DFT results

crystal & symmetry & system & functional & remark & result & experimental value \\
\hline
cubic Ag1 F6 K1 Na1 Rb1 & F-43m, no. 216 & - & PBEsol & - & lowest zone-center optical phonon frequency (negative if imaginary) -33.97 cm⁻¹ & - \\
Sc2AuAl3 & P3m1 & - & PET-MAD-S 1.6 (machine-learned potential) & - & lowest zone-center optical phonon frequency (negative if imaginary) 96.74 cm⁻¹ & - \\
SrO4 & C2/c & - & SevenNet-l3i5 (machine-learned potential) & - & lowest zone-center optical phonon frequency (negative if imaginary) 70.88 cm⁻¹ & - \\
orthorhombic Cr1 Ni5 & Cmmm, no. 65 & - & PET-OMat-S (machine-learned potential) & - & lowest zone-center optical phonon frequency (negative if imaginary) 177.3 cm⁻¹ & - \\
orthorhombic Al4 Co1 Ni2 Rh1 & Amm2, no. 38 & - & PET-OMat-S (machine-learned potential) & - & lowest zone-center optical phonon frequency (negative if imaginary) 126.1 cm⁻¹ & - \\
cubic hafnium orthosilicate & F-43m, no. 216 & [110] axis strained uniaxially by -2.4% & r2SCAN & - & lowest zone-center optical phonon frequency (negative if imaginary) -34.42 cm⁻¹; mean high-frequency relative permittivity 2.157; mean long-wavelength refractive index 1.469 & unstrained HfSiO4 (phase not stated): electronic permittivity 3.8 \\
monoclinic Co1 Sc1 Si2 Ti1 & C2/m, no. 12 & - & PET-OMat-S (machine-learned potential) & - & lowest zone-center optical phonon frequency (negative if imaginary) 136.8 cm⁻¹ & - \\
cubic zirconium dodecaboride & Fm-3m, no. 225 & (111) biaxial strain, ε_∥ = +2.4%, ε_⊥ = 0 & r2SCAN & - & lowest zone-center optical phonon frequency (negative if imaginary) 171.5 cm⁻¹ & - \\
monoclinic C2H6Zn & P2_1/c, no. 14 & under 8 GPa & MACE-MPA-0+D3(BJ) (machine-learned potential) & doubtful: it relaxed to a cell whose proportions differ from the given one's by over 8% & lowest zone-center optical phonon frequency (negative if imaginary) 83.06 cm⁻¹ & - \\
Cd4S2SeTe & P3m1 & -1% uniaxial strain along [0001] & PBEsol & - & lowest zone-center optical phonon frequency (negative if imaginary) 24.21 cm⁻¹ & - \\
cubic Ag1 Cd1 F3 & Pm-3m, no. 221 & - & PET-OMat-S (machine-learned potential) & - & lowest zone-center optical phonon frequency (negative if imaginary) -100.0 cm⁻¹ & - \\
trigonal Cd2 Cs1 P1 Rb1 Sb1 & P-3m1, no. 164 & - & PET-OMat-S (machine-learned potential) & - & lowest zone-center optical phonon frequency (negative if imaginary) 19.93 cm⁻¹ & - \\
tetragonal Ge2 La1 Os2 & I4/mmm, no. 139 & - & PBEsol & - & lowest zone-center optical phonon frequency (negative if imaginary) 89.48 cm⁻¹ & - \\
tetragonal Cu1 Nb5 & P4/mmm, no. 123 & - & BEEF-vdW & - & lowest zone-center optical phonon frequency (negative if imaginary) 80.51 cm⁻¹ & - \\
monoclinic Cd1 Mg1 O4 Zn2 & Pm, no. 6 & - & MACE-MPA-0 (machine-learned potential) & - & lowest zone-center optical phonon frequency (negative if imaginary) 67.85 cm⁻¹ & - \\
rhombohedral Mg2 Pt3 Sc2 & R-3m, no. 166 & - & PET-OMAD-S (machine-learned potential) & - & lowest zone-center optical phonon frequency (negative if imaginary) 68.62 cm⁻¹ & - \\
orthorhombic F1 Lu1 Te1 & Cmcm, no. 63 & - & PET-MAD-S 1.6+D3(BJ) (machine-learned potential) & - & lowest zone-center optical phonon frequency (negative if imaginary) 71.39 cm⁻¹ & - \\
cubic U1 V2 & Fd-3m, no. 227 & - & r2SCAN & - & lowest zone-center optical phonon frequency (negative if imaginary) 97.72 cm⁻¹ & - \\
triclinic As2 F12 Zn1 & P-1, no. 2 & - & rev-vdW-DF2 & - & lowest zone-center optical phonon frequency (negative if imaginary) 70.98 cm⁻¹ & - \\
monoclinic Mn1 Ni4 Pt1 & C2/m, no. 12 & - & MACE-MPA-0 (machine-learned potential) & - & lowest zone-center optical phonon frequency (negative if imaginary) 118.1 cm⁻¹ & - \\
hexagonal Ga1 Mn1 Ni6 & P-6m2, no. 187 & - & PET-OMat-S (machine-learned potential) & - & lowest zone-center optical phonon frequency (negative if imaginary) 121.3 cm⁻¹ & - \\
tetragonal Al1 Pb1 Rh4 Sc2 & P4/mmm, no. 123 & - & HSE06 & - & lowest zone-center optical phonon frequency (negative if imaginary) 106.9 cm⁻¹ & - \\
rhombohedral Br3 H4 N1 Sn1 & R3, no. 146 & - & MACE-MPA-0 (machine-learned potential) & - & lowest zone-center optical phonon frequency (negative if imaginary) 41.36 cm⁻¹ & - \\
tetragonal Ir1 Ru2 Sc1 & P4/mmm, no. 123 & - & MACE-MPA-0 (machine-learned potential) & - & lowest zone-center optical phonon frequency (negative if imaginary) 40.37 cm⁻¹ & - \\
tetragonal Cd2 Li1 Sc1 Te4 & I-42m, no. 121 & - & PBEsol & - & lowest zone-center optical phonon frequency (negative if imaginary) 35.27 cm⁻¹ & - \\
orthorhombic Cl5 H6 Se1 Sn2 Ta1 & Cmc2_1, no. 36 & - & PET-MAD-S 1.6+D3(BJ) (machine-learned potential) & - & lowest zone-center optical phonon frequency (negative if imaginary) 21.23 cm⁻¹ & - \\
Fe3Cu2 & R-3m & - & MACE-MPA-0 (machine-learned potential) & not the ground state & lowest zone-center optical phonon frequency (negative if imaginary) 55.82 cm⁻¹ & - \\
KPN5O2 & P21/c & - & PBEsol & - & lowest zone-center optical phonon frequency (negative if imaginary) 23.71 cm⁻¹ & - \\
trigonal Al3 B2 Ga1 N6 & P3m1, no. 156 & - & PET-OMat-S (machine-learned potential) & - & lowest zone-center optical phonon frequency (negative if imaginary) 101.6 cm⁻¹ & - \\
monoclinic Li3 Mg1 Pd4 Zn4 & Cm, no. 8 & - & SevenNet-l3i5 (machine-learned potential) & - & lowest zone-center optical phonon frequency (negative if imaginary) 63.29 cm⁻¹ & - \\
tetragonal Al1 La1 Li1 Y1 & P4mm, no. 99 & - & PET-OMat-S (machine-learned potential) & - & lowest zone-center optical phonon frequency (negative if imaginary) 84.26 cm⁻¹ & - \\
Mg4P2BrCl & I-4 & - & MACE-MPA-0 (machine-learned potential) & - & lowest zone-center optical phonon frequency (negative if imaginary) 44.13 cm⁻¹ & - \\